Computed values

cyclo[C(C)CHCHC(CC)CHCH]* → CHCHC(CC)CHCHCC* on Ru(0001) | rev-vdW-DF2 (remark: this method missed its lab check) | barrier height from the adsorbed reactant to the transition state: 1.23 eV
MoO₂F* dissociation to MoO₂* + F* on O/Mo(110) with 10.7 O atoms/nm², slab cell with a surface area of 1.12 nm² | optB88-vdW//rev-vdW-DF2 (remark: the same calculation in rev-vdW-DF2 missed its lab check on clean surfaces' barriers; the layer rearranges into a higher form than its reference, and a lower one may exist; the layer has a lower arrangement that the search missed; the barrier may be too high, as the path starts above the reactants' lowest state; the surface itself rearranges) | barrier height from the adsorbed reactant to the transition state: 2.11 eV | reverse activation energy relative to the separately adsorbed products: 1.02 eV